Crystal; Functional; Remark; Result
In₀.₁₈₇₅Al₀.₂₅Ga₀.₅₆₂₅N–Ga₀.₄₃₇₅Al₀.₅₆₂₅N heterointerface on a (0001) GaN substrate; HSE06 with spin–orbit coupling; this method failed a lab check: barrier for holes; valence band offset (first layer relative to the second layer) 0.301 eV
Al0.3125Ga0.6875N/Al0.25Ga0.75N on GaN(0001); HSE06 with spin–orbit coupling; this method failed a lab check: barrier for holes; valence band offset (first layer relative to the second layer) -0.0395 eV
fcc Au(111)/orthorhombic Ag₃PSe₄(010) stack; r2SCAN+rVV10; -; "shortest interfacial contact distance 2.56 Å; interfacial dipole energy 0.234 eV"
SrHfO₃–Sr₀.₅Ca₀.₅Zr₀.₂₅Ti₀.₇₅O₃ heterointerface on a (001) KTaO₃ substrate; a dielectric-dependent hybrid with spin–orbit coupling; this method failed a lab check: barrier for electrons; conduction band offset (second layer relative to the first layer) -2.01 eV